First-principles data

Formula & Space group & Theory & Remark & Result \\
\hline
CsBa(BH4)3 & P21212 & r2SCAN & - & distance to the next valence band 0.00 eV \\
Sn$_4$Rh$_2$Ni & R$\bar{3}$m & r2SCAN & - & formation energy -0.3 eV/atom \\
PuHo$_2$Cs$_2$S$_6$ & C2/m & r2SCAN+rVV10 & 4f levels left out & energy above hull 6 meV/atom; density 5.09 g/cm³; net moment without 4f moments 0.00 μB per formula unit \\
LiAg5Br2Cl4 & Amm2 & r2SCAN+rVV10 & - & distance to the next valence band 0.06 eV \\